DFT results

Crystal; Case; Theory; Remark; Result
Ge(100)-(2×1) with every dimer capped by one OH and one H, the OH groups aligned on one side of the row; "C atom (in C2H5Zn; bonded to 2 H, C and Zn) of reacted ZnEt2 (split into C2H6OZn (with OH from the slab, on O) and C2H5 (on Ge)), θ = 0.78 nm⁻²"; HSE06 ΔSCF on r2SCAN+rVV10 geometries; "its lab check passed, but had no case like this; other products may be lower"; C 1s BE (vs. E_vac of the adsorbate-free surface, one-point calibration to experiment) 288.36 eV
adsorbate-free 4H-SiC(11-20) surface; "C atom (in CH3O; bonded to 3 H and O) of reacted MeOH (split into CH3O (on Si) and H (on C)), θ = 0.93 nm⁻²"; r2SCAN ΔSCF on r2SCAN+rVV10 geometries; other products may be lower; "C 1s BE (vs. E_vac of the adsorbate-free surface, one-point calibration to experiment) 291.08 eV; C 1s binding energy shift relative to the substrate peak 3.27 eV; initial-state contribution to the C 1s core-level shift relative to the substrate peak 1.35 eV; core-hole screening contribution to the C 1s BE shift relative to the substrate signal 1.92 eV"
silanol-terminated SiO2 (α-cristobalite, (101) face) with 4.9 single ≡Si–OH sites per nm²; "C atom (bonded to 3 H and C; one of 10 alike) of intact adsorbed bis(N,N'-diisopropylacetamidinato)magnesium, θ = 0.61 nm⁻²"; r2SCAN ΔSCF on r2SCAN+rVV10 geometries; "its lab check passed, but had no case like this; at best metastable, as a reacted form is lower"; C 1s BE (vs. E_vac of the adsorbate-free surface, one-point calibration to experiment) 290.04 eV
hydroxylated monoclinic HfO2 (-111) facet with 2.3 terminal OH and 2.3 μ-OH groups per nm²; "C atom (in C16H40N4Ta; bonded to N and 3 C) of reacted Ta(NtBu)(NEt2)3 (turned into C16H40N4Ta (with H from the slab, on O)), θ = 0.57 nm⁻²"; HSE06 ΔSCF on r2SCAN+rVV10 geometries; "its lab check passed, but had no case like this; other products may be lower"; C 1s BE (vs. E_vac of the adsorbate-free surface, one-point calibration to experiment) 290.83 eV